CaW2O6 (Pmn21) by r2SCAN meta-GGA => ratio of the second-largest to the largest principal plasma energy 0.98, average interband ε_2 from 800 to 2500 nm 0.9, volume-normalized absorption cross-section of a small spherical particle in water, averaged over λ = 700–1350 nm 8.4 μm² per μm³, volume-normalized absorption cross-section of a small spherical particle in water, averaged over λ = 400–700 nm 47.2 μm² per μm³